First-principles data

Within DFT-HSE06, R-phase NiTi (P-3) is found to have an electronic density of states near the Fermi level (within about 0.4 eV) of 0.684 states/eV per atom. Si3 V1 W4 (I4/mcm) was studied in DFT-r2SCAN, where its electronic density of states near the Fermi level (within about 0.4 eV) equals 0.505 states/eV per atom. Au9 Cu1 Ni2 (Cmmm) (cell parameters taken from Au9CuAg2) was studied in r2SCAN+rVV10, where its electronic density of states near the Fermi level (within about 0.4 eV) equals 0.666 states/eV per atom. Within DFT-PBEsol, In3 Pd4 (R-3) (under uniaxial strain of +2.25% in the [1-100] direction) is found to have an electronic density of states near the Fermi level (within about 0.4 eV) of 0.373 states/eV per atom, an energy relative to the unstrained structure of 0.802 meV/atom and an applied uniaxial stress (σ > 0 for tension) of 0.229 GPa. Within DFT-r2SCAN, Hf3Co2Zr2Si5 (Pmm2) is found to have an electronic density of states near the Fermi level (within about 0.4 eV) of 0.619 states/eV per atom. S4 Se4 Sn3 Ti1 (Pm) was studied in optB88-vdW, where its electronic density of states near the Fermi level (within about 0.4 eV) equals 0.275 states/eV per atom. Within WC, CuCr5Se8 (F-43m) (+2.4% biaxial strain in the (001) plane) is found to have an electronic density of states near the Fermi level (within about 0.4 eV) of 0.297 states/eV per atom, a spin polarisation near the Fermi level of 90.98 % and a largest local spin magnetic moment μ_spin of 3.482 μB. Within DFT-r2SCAN, Ge1 In2 S2 Te2 (Pmm2) (under 0.5 GPa) is found to have an electronic density of states near the Fermi level (within about 0.4 eV) of 0.261 states/eV per atom. Within DFT-r2SCAN, Al2 Cu3 Zn1 (Imma) (-3.6% equibiaxial strain in (001)) (remark: doubtful: the k-mesh, or the interpolation on it, may be too coarse) is found to have an electronic density of states near the Fermi level (within about 0.4 eV) of 0.170 states/eV per atom. SiCoGe (Pnma) (-2% uniaxial strain along [010]) was studied in DFT-PBEsol, where its electronic density of states near the Fermi level (within about 0.4 eV) equals 0.567 states/eV per atom, its energy relative to the unstrained structure equals 2.578 meV/atom and its applied uniaxial stress (σ > 0 for tension) equals -2.703 GPa. Within DFT-HSE06, Co6 Fe4 Mn1 Pd5 (P-1) is found to have an electronic density of states near the Fermi level (within about 0.4 eV) of 0.359 states/eV per atom, a spin polarisation near the Fermi level of -35.01 % and a largest local spin magnetic moment μ_spin of 4.050 μB. Au2 Ca4 S1 (P21/m) was studied in DFT-r2SCAN, where its electronic density of states near the Fermi level (within about 0.4 eV) equals 0.496 states/eV per atom. S5 Te3 V2 W2 (Pm) (-1.5% equibiaxial strain in (100)) was studied in OFR2, where its electronic density of states near the Fermi level (within about 0.4 eV) equals 0.538 states/eV per atom. Ag3 As1 Cd2 O6 (C2/m) (+1.2% shear deformation between [010] and [100]) was studied in DFT-PBEsol, where its electronic density of states near the Fermi level (within about 0.4 eV) equals 0.152 states/eV per atom, its energy relative to the unstrained structure equals 0.220 meV/atom and its stress in shear equals 0.427 GPa. Within DFT-r2SCAN, Ba4 Bi1 Ni1 O8 (Cmmm) is found to have an electronic density of states near the Fermi level (within about 0.4 eV) of 0.140 states/eV per atom. SrCa3MgIn3 (R-3m) (R-3m order with 50% unlike pairs) was studied in HSE03, where its electronic density of states near the Fermi level (within about 0.4 eV) equals 0.451 states/eV per atom.